{"compound": "Ti3MnCo4", "space_group": "R-3m", "method": "r²SCAN", "shear modulus of elasticity [GPa]": 98.0, "tensile modulus [GPa]": 245, "ν": 0.25, "density [g/cc]": 6.97, "bulk modulus of elasticity [GPa]": 164, "A^U": 0.05}
{"compound": "YV2Ir2", "space_group": "I4/mmm", "method": "r²SCAN", "shear modulus of elasticity [GPa]": 62.2, "tensile modulus [GPa]": 167, "ν": 0.34, "density [g/cc]": 10.6, "bulk modulus of elasticity [GPa]": 173, "A^U": 0.01}
{"compound": "Sb2O2(SO4)", "space_group": "P2_12_12, No. 18", "method": "r2SCAN+rVV10", "shear modulus of elasticity [GPa]": 18.5, "tensile modulus [GPa]": 45.7, "ν": 0.24, "density [g/cc]": 4.60, "bulk modulus of elasticity [GPa]": 27.1, "A^U": 1.3, "experiment": "Sb2O2(SO4) (phase not stated): density 4.89 g/cm³ (298 K)"}
{"compound": "Tl4SnS4", "space_group": "P2_1/c, No. 14", "method": "r2SCAN+rVV10", "shear modulus of elasticity [GPa]": 10.4, "tensile modulus [GPa]": 27.4, "ν": 0.32, "density [g/cc]": 6.96, "bulk modulus of elasticity [GPa]": 25.1, "A^U": 0.14, "experiment": "density 6.91 g/cm³ (monoclinic, calculated from lattice parameters, X-ray)"}
{"compound": "LaAu6Ga4", "space_group": "P-6m2, No. 187", "method": "r²SCAN", "shear modulus of elasticity [GPa]": 28.6, "tensile modulus [GPa]": 79.3, "ν": 0.38, "density [g/cc]": 12.9, "bulk modulus of elasticity [GPa]": 114, "A^U": 0.13}
{"compound": "ScTiCuZn", "space_group": "F-43m, No. 216", "method": "r²SCAN", "shear modulus of elasticity [GPa]": 40.4, "tensile modulus [GPa]": 107, "ν": 0.33, "density [g/cc]": 5.64, "bulk modulus of elasticity [GPa]": 103, "A^U": 1.9}
{"compound": "Mn2Pt5Zn", "space_group": "Pbam", "method": "r²SCAN", "shear modulus of elasticity [GPa]": 81.6, "tensile modulus [GPa]": 216, "ν": 0.33, "density [g/cc]": 16.2, "bulk modulus of elasticity [GPa]": 208, "A^U": 0.64}
{"compound": "TiMnRhGe", "space_group": "F-43m, No. 216", "method": "r²SCAN", "shear modulus of elasticity [GPa]": 117, "tensile modulus [GPa]": 298, "ν": 0.28, "density [g/cc]": 8.81, "bulk modulus of elasticity [GPa]": 223, "A^U": 0.00}
{"compound": "Sr3AuGa3Ge2", "space_group": "P-62m", "method": "r²SCAN", "shear modulus of elasticity [GPa]": 32.4, "tensile modulus [GPa]": 80.9, "ν": 0.25, "density [g/cc]": 6.39, "bulk modulus of elasticity [GPa]": 53.1, "A^U": 0.73}
{"compound": "C16H12CuN8", "space_group": "C2/c, No. 15", "method": "r2SCAN+rVV10", "shear modulus of elasticity [GPa]": 4.4, "tensile modulus [GPa]": 12.2, "ν": 0.37, "density [g/cc]": 1.58, "bulk modulus of elasticity [GPa]": 13.8, "A^U": 2.0}
{"compound": "CaLa5Se8", "space_group": "I-4", "method": "r2SCAN+rVV10", "shear modulus of elasticity [GPa]": 32.0, "tensile modulus [GPa]": 82.7, "ν": 0.29, "density [g/cc]": 6.15, "bulk modulus of elasticity [GPa]": 66.4, "A^U": 0.19}
{"compound": "Ca2NiF6", "space_group": "P4_2/mnm, No. 136", "method": "r2SCAN+U", "shear modulus of elasticity [GPa]": 28.9, "tensile modulus [GPa]": 77.9, "ν": 0.35, "density [g/cc]": 3.30, "bulk modulus of elasticity [GPa]": 85.0, "A^U": 2.7}